DFT results

ZrTi2NbN4 (P2/m) by r²SCAN => plasma frequency 6.83 eV, rms Fermi velocity 6.76 ×10⁵ m/s, resistivity times mean free path 7.41 ×10⁻¹⁶ Ω m², lowest plasma frequency 6.31 eV, highest plasma frequency 7.34 eV, resistivity times mean free path along best axis 6.61 ×10⁻¹⁶ Ω m²
hexagonal Mn2Al5 (#194) by r²SCAN => plasma frequency 1.97 eV, rms Fermi velocity 2.80 ×10⁵ m/s, resistivity times mean free path 40.5 ×10⁻¹⁶ Ω m², lowest plasma frequency 1.92 eV, highest plasma frequency 2.05 eV, resistivity times mean free path along best axis 36.1 ×10⁻¹⁶ Ω m²
monoclinic SrGaSn3 (#12) by r²SCAN => plasma frequency 4.74 eV, rms Fermi velocity 8.02 ×10⁵ m/s, resistivity times mean free path 19.2 ×10⁻¹⁶ Ω m², lowest plasma frequency 2.34 eV, highest plasma frequency 6.69 eV, resistivity times mean free path along best axis 10.6 ×10⁻¹⁶ Ω m²
rhombohedral Rh2IrPt (#166) by r²SCAN => plasma frequency 8.04 eV, rms Fermi velocity 5.34 ×10⁵ m/s, resistivity times mean free path 4.47 ×10⁻¹⁶ Ω m², lowest plasma frequency 7.06 eV, highest plasma frequency 8.49 eV, resistivity times mean free path along best axis 3.99 ×10⁻¹⁶ Ω m²
PdRhIrS4 (Imma) by r²SCAN => plasma frequency 2.46 eV, rms Fermi velocity 2.56 ×10⁵ m/s, resistivity times mean free path 22.5 ×10⁻¹⁶ Ω m², lowest plasma frequency 2.31 eV, highest plasma frequency 2.64 eV, resistivity times mean free path along best axis 20.1 ×10⁻¹⁶ Ω m²
orthorhombic LaZnIn2 (#63) by r²SCAN => plasma frequency 3.37 eV, rms Fermi velocity 4.76 ×10⁵ m/s, resistivity times mean free path 22.1 ×10⁻¹⁶ Ω m², lowest plasma frequency 3.03 eV, highest plasma frequency 3.86 eV, resistivity times mean free path along best axis 18.6 ×10⁻¹⁶ Ω m²
tetragonal YPd5P (#123) by r²SCAN => plasma frequency 3.28 eV, rms Fermi velocity 4.60 ×10⁵ m/s, resistivity times mean free path 24.1 ×10⁻¹⁶ Ω m², lowest plasma frequency 3.16 eV, highest plasma frequency 3.52 eV, resistivity times mean free path along best axis 23.8 ×10⁻¹⁶ Ω m²
Y6Ge2PTe3 (C2/m) by r2SCAN+rVV10 => plasma frequency 2.95 eV, rms Fermi velocity 6.61 ×10⁵ m/s, resistivity times mean free path 38.1 ×10⁻¹⁶ Ω m², lowest plasma frequency 2.56 eV, highest plasma frequency 3.19 eV, resistivity times mean free path along best axis 32.6 ×10⁻¹⁶ Ω m²
HfNi2P2 (P-3m1) by r²SCAN => plasma frequency 4.16 eV, rms Fermi velocity 4.35 ×10⁵ m/s, resistivity times mean free path 14.1 ×10⁻¹⁶ Ω m², lowest plasma frequency 3.95 eV, highest plasma frequency 4.54 eV, resistivity times mean free path along best axis 12.3 ×10⁻¹⁶ Ω m²
SrNi5Zn7 (Imm2) by r²SCAN => plasma frequency 4.23 eV, rms Fermi velocity 4.97 ×10⁵ m/s, resistivity times mean free path 14.4 ×10⁻¹⁶ Ω m², lowest plasma frequency 2.76 eV, highest plasma frequency 5.43 eV, resistivity times mean free path along best axis 9.11 ×10⁻¹⁶ Ω m²
NbW2 (P-3m1) by r²SCAN => plasma frequency 7.51 eV, rms Fermi velocity 9.43 ×10⁵ m/s, resistivity times mean free path 8.56 ×10⁻¹⁶ Ω m², lowest plasma frequency 7.48 eV, highest plasma frequency 7.58 eV, resistivity times mean free path along best axis 8.53 ×10⁻¹⁶ Ω m²
hexagonal Sc3Mg3Pd2Au (#189) by r²SCAN => plasma frequency 3.37 eV, rms Fermi velocity 3.28 ×10⁵ m/s, resistivity times mean free path 16.6 ×10⁻¹⁶ Ω m², lowest plasma frequency 2.49 eV, highest plasma frequency 4.66 eV, resistivity times mean free path along best axis 8.80 ×10⁻¹⁶ Ω m²
tetragonal Mg5In2Al (#139) by r²SCAN => plasma frequency 7.66 eV, rms Fermi velocity 11.2 ×10⁵ m/s, resistivity times mean free path 9.93 ×10⁻¹⁶ Ω m², lowest plasma frequency 7.21 eV, highest plasma frequency 7.87 eV, resistivity times mean free path along best axis 9.56 ×10⁻¹⁶ Ω m²
orthorhombic Sc4SnBiO (#63) by r²SCAN => plasma frequency 2.40 eV, rms Fermi velocity 2.89 ×10⁵ m/s, resistivity times mean free path 25.9 ×10⁻¹⁶ Ω m², lowest plasma frequency 1.89 eV, highest plasma frequency 2.67 eV, resistivity times mean free path along best axis 20.7 ×10⁻¹⁶ Ω m²
Cu6CoF12 (P-1) by r2SCAN+U => plasma frequency 0.70 eV, rms Fermi velocity 0.77 ×10⁵ m/s, resistivity times mean free path 81.5 ×10⁻¹⁶ Ω m², lowest plasma frequency 0.50 eV, highest plasma frequency 0.85 eV, resistivity times mean free path along best axis 57.1 ×10⁻¹⁶ Ω m²
monoclinic Zr2Ti2Co2In5 (#10) by r²SCAN => plasma frequency 2.51 eV, rms Fermi velocity 3.67 ×10⁵ m/s, resistivity times mean free path 30.5 ×10⁻¹⁶ Ω m², lowest plasma frequency 1.26 eV, highest plasma frequency 3.47 eV, resistivity times mean free path along best axis 16.4 ×10⁻¹⁶ Ω m²
tetragonal TaNi9Si2 (#123) by r²SCAN => plasma frequency 2.28 eV, rms Fermi velocity 2.63 ×10⁵ m/s, resistivity times mean free path 26.3 ×10⁻¹⁶ Ω m², lowest plasma frequency 1.23 eV, highest plasma frequency 2.65 eV, resistivity times mean free path along best axis 19.8 ×10⁻¹⁶ Ω m²
Ca2MgNi3As4 (P-4m2) by r²SCAN => plasma frequency 3.36 eV, rms Fermi velocity 4.73 ×10⁵ m/s, resistivity times mean free path 21.2 ×10⁻¹⁶ Ω m², lowest plasma frequency 2.20 eV, highest plasma frequency 3.80 eV, resistivity times mean free path along best axis 16.7 ×10⁻¹⁶ Ω m²
tetragonal YHf2Ga9 (#123) by r²SCAN => plasma frequency 5.85 eV, rms Fermi velocity 8.55 ×10⁵ m/s, resistivity times mean free path 13.4 ×10⁻¹⁶ Ω m², lowest plasma frequency 5.85 eV, highest plasma frequency 5.86 eV, resistivity times mean free path along best axis 13.2 ×10⁻¹⁶ Ω m²
monoclinic BaGeN (#12) by r²SCAN => plasma frequency 1.03 eV, rms Fermi velocity 2.58 ×10⁵ m/s, resistivity times mean free path 132 ×10⁻¹⁶ Ω m², lowest plasma frequency 0.50 eV, highest plasma frequency 1.41 eV, resistivity times mean free path along best axis 76.6 ×10⁻¹⁶ Ω m²
tetragonal LaAg2Zn2 (#139) by r²SCAN => plasma frequency 5.26 eV, rms Fermi velocity 5.56 ×10⁵ m/s, resistivity times mean free path 10.7 ×10⁻¹⁶ Ω m², lowest plasma frequency 4.07 eV, highest plasma frequency 5.77 eV, resistivity times mean free path along best axis 9.01 ×10⁻¹⁶ Ω m²
monoclinic PtAlSe4 (#10) by r2SCAN+rVV10 => plasma frequency 3.35 eV, rms Fermi velocity 7.47 ×10⁵ m/s, resistivity times mean free path 33.6 ×10⁻¹⁶ Ω m², lowest plasma frequency 0.98 eV, highest plasma frequency 5.60 eV, resistivity times mean free path along best axis 12.3 ×10⁻¹⁶ Ω m²
cubic Cs2CuAmCl6 (#225) by r2SCAN+rVV10 => plasma frequency 0.93 eV, rms Fermi velocity 1.48 ×10⁵ m/s, resistivity times mean free path 90.7 ×10⁻¹⁶ Ω m², spin polarisation of current 100 %
tetragonal YNi9Cu2 (#127) by r²SCAN => plasma frequency 3.55 eV, rms Fermi velocity 3.21 ×10⁵ m/s, resistivity times mean free path 15.7 ×10⁻¹⁶ Ω m², lowest plasma frequency 2.89 eV, highest plasma frequency 4.60 eV, resistivity times mean free path along best axis 9.00 ×10⁻¹⁶ Ω m²
La4Ni2In3 (P2/m) by r²SCAN => plasma frequency 2.72 eV, rms Fermi velocity 3.15 ×10⁵ m/s, resistivity times mean free path 23.2 ×10⁻¹⁶ Ω m², lowest plasma frequency 1.99 eV, highest plasma frequency 3.39 eV, resistivity times mean free path along best axis 16.6 ×10⁻¹⁶ Ω m²
tetragonal SrPd4Sn4 (#87) by r²SCAN => plasma frequency 2.27 eV, rms Fermi velocity 5.05 ×10⁵ m/s, resistivity times mean free path 55.1 ×10⁻¹⁶ Ω m², lowest plasma frequency 1.90 eV, highest plasma frequency 2.85 eV, resistivity times mean free path along best axis 37.0 ×10⁻¹⁶ Ω m²
tetragonal Hf2Ru5B2As (#127) by r²SCAN => plasma frequency 2.86 eV, rms Fermi velocity 3.57 ×10⁵ m/s, resistivity times mean free path 24.7 ×10⁻¹⁶ Ω m², lowest plasma frequency 1.70 eV, highest plasma frequency 4.33 eV, resistivity times mean free path along best axis 12.1 ×10⁻¹⁶ Ω m²
hexagonal Sc2Pd3Ag3 (#194) by r²SCAN => plasma frequency 2.67 eV, rms Fermi velocity 3.19 ×10⁵ m/s, resistivity times mean free path 23.9 ×10⁻¹⁶ Ω m², lowest plasma frequency 2.47 eV, highest plasma frequency 3.02 eV, resistivity times mean free path along best axis 18.7 ×10⁻¹⁶ Ω m²
monoclinic LaNiGa (#12) by r²SCAN => plasma frequency 3.17 eV, rms Fermi velocity 3.91 ×10⁵ m/s, resistivity times mean free path 20.6 ×10⁻¹⁶ Ω m², lowest plasma frequency 2.71 eV, highest plasma frequency 3.38 eV, resistivity times mean free path along best axis 17.5 ×10⁻¹⁶ Ω m²
orthorhombic Ir2CuZn8 (#71) by r²SCAN => plasma frequency 5.17 eV, rms Fermi velocity 6.59 ×10⁵ m/s, resistivity times mean free path 12.8 ×10⁻¹⁶ Ω m², lowest plasma frequency 4.18 eV, highest plasma frequency 6.16 eV, resistivity times mean free path along best axis 9.59 ×10⁻¹⁶ Ω m²
rhombohedral Ni6Ga8Si (#148) by r²SCAN => plasma frequency 5.13 eV, rms Fermi velocity 7.30 ×10⁵ m/s, resistivity times mean free path 14.7 ×10⁻¹⁶ Ω m², lowest plasma frequency 4.20 eV, highest plasma frequency 5.53 eV, resistivity times mean free path along best axis 13.2 ×10⁻¹⁶ Ω m²
CrFe2Zn (Cmmm) by r²SCAN => plasma frequency 4.82 eV, rms Fermi velocity 4.19 ×10⁵ m/s, resistivity times mean free path 9.75 ×10⁻¹⁶ Ω m², lowest plasma frequency 4.05 eV, highest plasma frequency 5.18 eV, resistivity times mean free path along best axis 7.86 ×10⁻¹⁶ Ω m²